Calculated properties

r2SCAN+rVV10 shifted to the HSE06 gap predicts that BaMnSe3 (C2/c, #15) has a principal index of refraction at λ = 589 nm with vibration direction 20° from c of 3.36, a b-axis refractive index at 589 nm of 2.83 and an index of refraction at 27° to the a-axis for a wavelength of 589 nm of 2.98.
r2SCAN+U gives Bi2MnSnO6 (R3, #146) an average Bi Bader charge of 1.92 e, an average Mn Bader charge of 1.55 e, an average Sn Bader charge of 2.51 e and an average O Bader charge of -1.32 e.
DFT-r2SCAN gives NbMo5 (Cmmm, #65) an elastic tensor component C11 of 400 GPa, an elastic tensor component C12 of 151 GPa, an elastic tensor component C13 of 217 GPa, an elastic tensor component C22 of 463 GPa, an elastic tensor component C23 of 152 GPa and an elastic tensor component C33 of 399 GPa.
r2SCAN+rVV10 gives ZrSnSe3 (Pnma, #62) a hole effective mass along a of 0.43 m0, a hole effective mass along b of 0.65 m0 and a hole effective mass along [001] of 2.0 m0.